| Formula | Symmetry | Theory | Spectral width of the hyperbolic regime [eV] | Average interband ε₂ between 800 and 2500 nm |
|---|---|---|---|---|
| Sr3Pd6As4P2 | Immm | DFT-r2SCAN | 0.00 | 24 |
| In<sub>2</sub>Au<sub>4</sub>La<sub>3</sub> | C2/m | DFT-r2SCAN | 0.00 | 40 |
| Ga<sub>3</sub>Rh<sub>4</sub>MgY<sub>2</sub> | P-4m2 | DFT-r2SCAN | 0.00 | 37 |
| CaPd2Ge2 | P4/nmm | DFT-r2SCAN | 0.00 | 40 |
| Pd<sub>2</sub>RhMg<sub>3</sub>Y<sub>3</sub> | P-62m | DFT-r2SCAN | 0.00 | 42 |
| Ga<sub>2</sub>Mg<sub>3</sub>Ca<sub>2</sub> | C2/m | DFT-r2SCAN | 0.00 | 39 |
| CaMg9Zn3 | C2/m | DFT-r2SCAN | 0.00 | 64 |
| Cu6Zn5 | Immm | DFT-r2SCAN | 0.00 | 36 |
| Ba2Ag3InGa4 | P-4m2 | DFT-r2SCAN | 0.00 | 35 |
| GaIn<sub>3</sub>Ca | C2/m | DFT-r2SCAN | 0.00 | 65 |
| Zn<sub>4</sub>Au<sub>3</sub>AgY<sub>2</sub> | P-4m2 | DFT-r2SCAN | 0.00 | 42 |
| Nb<sub>5</sub>Ba<sub>2</sub>O<sub>9</sub> | P4/mmm | DFT-r2SCAN | 0.45 | 10 |
| Zn2Al | I4/mmm | DFT-r2SCAN | 0.00 | 18 |
| Ga<sub>3</sub>Ni<sub>4</sub>Y<sub>2</sub> | Cmce | DFT-r2SCAN | 0.00 | 41 |
| In<sub>3</sub>ZnPt<sub>4</sub>Ba<sub>2</sub> | P-4m2 | DFT-r2SCAN | 0.00 | 33 |
| Ru2AlSi | P4/mmm | DFT-r2SCAN | 0.00 | 3.6 |
| Ru<sub>3</sub>NiY<sub>2</sub> | R-3m | DFT-r2SCAN | 0.00 | 64 |
| AlLa<sub>2</sub>Ge<sub>3</sub> | Imm2 | DFT-r2SCAN | 0.00 | 35 |
| Al<sub>8</sub>Y<sub>3</sub>La | R3m | DFT-r2SCAN | 0.00 | 38 |
| Al<sub>8</sub>Cu<sub>3</sub>Ca<sub>3</sub> | C2/m | DFT-r2SCAN | 0.00 | 42 |
| Mg2Ag6Zn | P42/mnm | DFT-r2SCAN | 0.00 | 58 |
| Sn<sub>2</sub>Ga<sub>2</sub>Au<sub>7</sub>Ag | I4/mmm | DFT-r2SCAN | 0.00 | 61 |
| ZnMg<sub>2</sub>Sr<sub>2</sub> | C2/c | DFT-r2SCAN | 0.00 | 38 |
| Y3PdAl2 | P4/mmm | DFT-r2SCAN | 0.00 | 32 |
| Al<sub>8</sub>Sc<sub>3</sub>Ca | P3m1 | DFT-r2SCAN | 0.00 | 38 |
| Pt<sub>6</sub>Ca<sub>2</sub>As | C2/m | DFT-r2SCAN | 0.00 | 42 |
| ZnAu<sub>8</sub>Sc<sub>2</sub> | Immm | DFT-r2SCAN | 0.00 | 38 |
| Ga<sub>5</sub>InAg<sub>6</sub> | C2/m | DFT-r2SCAN | 0.00 | 38 |
| La<sub>2</sub>Te | I4/mmm | r2SCAN+rVV10 | 0.00 | 35 |
| GaPd<sub>4</sub>Ca<sub>2</sub>Ge<sub>3</sub> | P-4m2 | DFT-r2SCAN | 0.00 | 39 |
| ScMg2Zr | P4mm | DFT-r2SCAN | 0.00 | 43 |
| InZn<sub>2</sub>Rh<sub>4</sub>Mg | P4/mmm | DFT-r2SCAN | 0.00 | 16 |